First-principles data

Sr3PdCu (P21/m), (100) surface, 14.1 Å film
functional: DFT-HSE06
electron work function: 3.02 eV